As measured, AuKO2 (Pmmm) has a density of 7.06 g/cm³ (X-ray powder diffraction). We ran r2SCAN meta-GGA on AuKO$_2$ (Pmmm, no. 47) and found that its density is 7.01 g/cm³, its energy above competing phases is -115 meV/atom and its cohesive energy is 3.40 eV/atom. When Fe$_7$O$_{12}$ (R$\bar{3}$, no. 148) is calculated with r²SCAN+U, the density is 5.08 g/cm³, the energy above competing phases is 126 meV/atom and the states at Fermi level is 0.23 per eV per atom. Experiment gives Be3P2 (cubic, Ia-3) a density of 2.24 g/cm³ (298 K). We ran r2SCAN meta-GGA on Be$_3$P$_2$ (P$\bar{4}$m2, no. 115) and found that its density is 2.26 g/cm³, its energy above competing phases is 7 meV/atom and its cohesive energy is 3.96 eV/atom. When Cu$_5$LaS$_4$ (P2/m, no. 10) is calculated with DFT (PBE), the density is 5.36 g/cm³, the energy above competing phases is 25 meV/atom and the cohesive energy is 4.06 eV/atom. When Cs2LaIO6 (R-3m) is calculated with r²SCAN+rVV10, the density is 5.71 g/cm³, the energy above competing phases is 19 meV/atom and the cohesive energy is 4.28 eV/atom. We ran r2SCAN meta-GGA on LaLi$_{12}$Mg$_{16}$ (I$\bar{4}$3m, no. 217) and found that its density is 1.61 g/cm³, its cohesive energy is 1.72 eV/atom and its states at Fermi level is 0.401 per eV per atom. We ran r²SCAN+D4 on F$_6$IOV (P$\bar{1}$, no. 2) and found that its density is 3.48 g/cm³ and its energy above competing phases is 42 meV/atom. We ran r2SCAN meta-GGA on Cs2CoO3 (C2/m) and found that its density is 4.67 g/cm³, its energy above competing phases is 21 meV/atom and its cohesive energy is 3.88 eV/atom.